Simulation summary

Crystal, Symmetry, Case, Method, Remark, Result
F2 precursor or reactant on an unpassivated α-Al2O3(0001) surface, -, "coverage 0.73 per nm², reacted: split into 2 × F (on Al), 1 F-F bond opened", rev-vdW-DF2//r²SCAN+rVV10, "not checked against measurements; the gap nearly closes, so it's sensitive to the cell and method", reactive adsorption energy relative to the gas-phase molecule (negative = exothermic) -5.16 eV
amorphous InGaZnO4 of low density (5.53 g/cm³), -, "O atom (bonded to 1 In and 2 Zn; 3.25 Å from the defect) at interstitial H (charge -1; as a hydroxyl; nearest metals Zn at 2.5 Å, Zn at 2.5 Å, In at 2.6 Å, Ga at 2.7 Å and Ga at 2.9 Å)", LAK on r²SCAN geometries, "such values missed their lab check; a learned potential made the glass; metals trap two of the electrons, and in HSE06 such forms are almost never as stable as charge +1", ¹⁷O NMR quadrupolar coupling parameter C_Q 2.90 MHz
Ga-P bond breaking by HF(aq) in GaP modeled as a GaCl2(H2O)-PH2 cluster, -, "3 further explicit waters, etchant at 1 mol/L, a path on which the metal first binds the new group", ωB97M-V/C-PCM//B3LYP-D4, "this method missed its lab check; the change with temperature is unreliable; the metal has fewer neighbors than in many solids, so may react far more easily than its film; the metal may hold too few waters; ωB97M-V's barriers on metals are below measured ones", common logarithm of the transition-state theory (TST) rate per bond per second in 1 molar etchant at 80 °C 5.5
TiCl* on Si-terminated C54-TiSi2(111) precovered with 8.8 Si*/nm², -, 1.36 nm² cell, optB88-vdW//rev-vdW-DF2, the same calculation in rev-vdW-DF2 missed its lab check on clean surfaces, formation energy E_f with respect to solid titanium and gaseous HCl and H2 -2.51 eV; shift in adsorption energy vs. the clean surface (positive if weaker) -0.05 eV
glassy Si2N2O, -, "reaction Si-N + HF → Si-F + H-N of one molecule with one Si-N bond, at one 1.75 Å bond picked as typical, with the attacked Si bonded to 2 O and 2 N, and the leaving N to 3 Si at angles of 131° and 132° to the bond, at the transition state", r²SCAN+rVV10, a learned potential made the glass, interatomic distance from the attacked Si center to the leaving-group N 1.94 Å; r(Si_attacked–F_molecule) 1.94 Å; separation of the migrating hydrogen from the molecule-derived fluorine 1.30 Å; distance between the leaving N and the transferred H 1.15 Å
hexagonal Ti5Ge3, "P63/mcm, hexagonal", r2SCAN structure, r²SCAN, -, "ρ₀λ product along a (constant mean free path approximation) 29.2 ×10⁻¹⁶ Ω m²; product of bulk resistivity and electron mean free path for current along c, with constant mean free path 16.9 ×10⁻¹⁶ Ω m²; ratio λ/⟨σ⟩ of mean free path to direction-averaged conductivity (constant λ) 23.5 ×10⁻¹⁶ Ω m²"
the aqueous cleavage of the Si-O bond of Si(CH3)3-OSi(OH)3 (a cluster model of a silylated oxide or low-k film) by water (helped by F⁻), -, "3 further explicit waters, etchant at 1 mol/L, direct path with no adduct", ωB97M-V/SMD//B3LYP-D4, this method missed its lab check, gas-phase electronic contribution to ΔG‡ at 25 °C -9.6 kJ/mol; implicit solvation contribution to the free energy barrier at 25 °C 53.6 kJ/mol; ΔZPE‡ at 25 °C 8.4 kJ/mol; thermal enthalpy term in the activation free energy at 25 °C -3.6 kJ/mol; entropic contribution (−TΔS‡) to the Gibbs free energy of activation at 25 °C 63.4 kJ/mol
GaAs, -, "Sb at the As position (Sb_As), neutral, 1e20 defects/cm³", r²SCAN + T-matrix and Boltzmann transport, this method missed its lab check, phonon thermal conductivity at 300 K with the defect's mass mismatch but unchanged force constants 37.4 W/m-K; lattice thermal conductivity at 300 K with defect scattering from force-constant changes only 40.1 W/m-K
isolated neutral Sb–Lu atom pair, -, lowest electronic state found, scalar-relativistic r²SCAN, -, HOMO eigenvalue at an interatomic distance of 1.5 Å -4.43 eV; HOMO eigenvalue at an interatomic distance of 1.6 Å -4.45 eV; HOMO eigenvalue at an interatomic distance of 1.8 Å -4.55 eV; HOMO eigenvalue at an interatomic distance of 2 Å -4.73 eV; HOMO eigenvalue at an interatomic distance of 2.2 Å -4.82 eV; HOMO eigenvalue at an interatomic distance of 2.4 Å -4.46 eV
the gas-phase reaction S(NMe2) → S + NMe2, -, -, a collision-limit estimate on CCSD(T)//PBE0-D3(BJ), not checked against measurements, "log10(k∞,max/s⁻¹) at 200 °C -16.6; log10(k∞,max/s⁻¹) at 300 °C -10.8; log10(k∞,max/s⁻¹) at 400 °C -6.6"
elementary step HCOOH* → COOH* + H* on Cl-covered Mo(110) with 5.3 preadsorbed Cl atoms per nm², -, 1.12 nm² cell, RPBE//rev-vdW-DF2, "the barrier may be too high, as the path starts above the reactants' lowest state; the layer rearranges into a higher form than its reference, and a lower one may exist; any barrier to entering the layer is left out", apparent activation energy relative to the gas-phase reactant 0.29 eV
amorphous In-Ga-Zn oxide (In:Ga:Zn = 3:1:2), -, "In atom (neighbours O at 2.04, 2.05, 2.13, 2.26 and 2.26 Å; nearest metal Zn at 2.77 Å), defect-free, quenched sample 4", HSE06 ΔSCF on r²SCAN geometries, not checked against measurements; a learned potential made the glass, ΔEB(In 3d) with respect to the pristine-film In average -0.28 eV
a-In–Ga–Zn–O with cation ratio In:Ga:Zn = 1:3:2, -, "O atom (neighbours Ga at 1.81 Å (which has 4 O), Zn at 1.93 Å (4 O), In at 2.09 Å (5 O)), defect-free, quenched sample 4, 1 eV broadening, energy scale calibrated to ZnO's measured peak", r²SCAN with a full core hole, not checked against measurements; a learned potential made the glass, "O K-edge XAS peak cross-section (1st of 4 peaks) 1.04 Mb; peak absorption cross section at the oxygen K edge (2nd peak out of 4) 0.60 Mb; O K-edge absorption cross section at the 3rd of 4 peaks 0.50 Mb; σ_peak (O K-edge, peak 4 of 4) 0.45 Mb"
rutile SnO2, P42/mnm, "P on Sn's site, charge +1, no free-carrier scattering, 1e20 defects/cm³, averaged over directions", HSE06 (partly with r²SCAN force constants) + T-matrix and Boltzmann transport, the same calculation in r2SCAN missed its lab check on dopants that give free carriers; the defect's scattering is probably a little low, lattice thermal conductivity at 300 K with defect scattering from force-constant changes only 37.6 W/m-K
gas-phase dissociative ionization e⁻ + TiF4(NCMe) → TiF4⁺ + MeCN + 2 e⁻, -, NCMe: acetonitrile, ωB97M-V//ωB97X-D3(BJ), not checked against measurements, thermodynamic energy threshold E_thr at 0 K 14.89 eV
polar orthorhombic ZrO2, -, "F at the O position (F_O), on the 4a site with 3 Zr + 1 O neighbours at a mean 2.23 Å", r²SCAN, -, "F–Zr nearest-neighbour bond length for charge 0 2.20 Å; F displacement from the ideal lattice site, charge state 0 0.03 Å"